Computed values

an O vacancy in amorphous In-Ga-Zn oxide (In:Ga:Zn = 4:2:3)
functional: DD-PBE0
remark: a learned potential made the glass; may be too deep; leaves out levels buried in the valence band; some of its traps are shallow in r2SCAN, and may ionise in a larger cell
standard deviation over sites of the occupied Kohn-Sham defect level, charge 0: 0.42 eV

an O vacancy in amorphous In-Ga oxide (In:Ga = 1:2)
functional: HSE06 (relaxed in HSE06)
remark: a learned potential made the glass; probably too shallow; leaves out levels buried in the valence band; some of its traps are shallow in r2SCAN, and may ionise in a larger cell
standard deviation over sites of the occupied Kohn-Sham defect level, charge 0: 0.41 eV

V_O in a-Ga-Zn-O (Ga:Zn = 5:1)
functional: HISS
remark: a learned potential made the glass; leaves out levels buried in the valence band
standard deviation over sites of the occupied Kohn-Sham defect level, charge 0: 0.37 eV

interstitial H in amorphous Ga-Zn oxide (Ga:Zn = 1:1)
functional: HISS
remark: a learned potential made the glass; not checked against measurements; leaves out levels buried in the valence band; some of its traps are shallow in r2SCAN, and may ionise in a larger cell
standard deviation over sites of the filled Kohn-Sham defect level (charge -1, as a hydroxyl beside two trapped electrons): 0.45 eV

oxygen vacancy in amorphous InGaZnO4 (cooling rate 270 K/ps)
functional: DD-PBE0
remark: a learned potential made the glass; may be too deep; leaves out levels buried in the valence band; some of its traps are shallow in r2SCAN, and may ionise in a larger cell
standard deviation over sites of the occupied Kohn-Sham defect level, charge 0: 0.43 eV

one H atom captured in an O vacancy in a-InGaZnO_x (In:Ga:Zn = 4:1:1)
functional: HISS
remark: a learned potential made the glass; not checked against measurements; leaves out levels buried in the valence band; some of its traps are shallow in r2SCAN, and may ionise in a larger cell
standard deviation over sites of the occupied Kohn-Sham defect level, charge -1: 0.43 eV

H_i in a-In-Ga-Zn-O (In:Ga:Zn = 1:4:1)
functional: r2SCAN meta-GGA
remark: a learned potential made the glass; not checked against measurements; leaves out levels buried in the valence band; some of its traps are shallow in r2SCAN, and may ionise in a larger cell
standard deviation over sites of the filled Kohn-Sham defect level (charge -1, as a hydroxyl beside two trapped electrons): 0.32 eV

H interstitial in amorphous In-Zn-O (In:Zn = 1:5)
functional: r2SCAN meta-GGA
remark: a learned potential made the glass; not checked against measurements; leaves out levels buried in the valence band; some of its traps are shallow in r2SCAN, and may ionise in a larger cell
standard deviation over sites of the filled Kohn-Sham defect level (charge -1, as a hydroxyl beside two trapped electrons): 0.27 eV

V_O in a-In-Ga-O (In:Ga = 1:5)
functional: r2SCAN meta-GGA
remark: a learned potential made the glass; probably too shallow; leaves out levels buried in the valence band
standard deviation over sites of the occupied Kohn-Sham defect level, charge 0: 0.35 eV

one H atom captured in an O vacancy in a-InGaZnO_x (In:Ga:Zn = 2:1:3)
functional: HSE06 hybrid DFT
remark: a learned potential made the glass; not checked against measurements; leaves out levels buried in the valence band; some of its traps are shallow in r2SCAN, and may ionise in a larger cell
standard deviation over sites of the occupied Kohn-Sham defect level, charge -1: 0.35 eV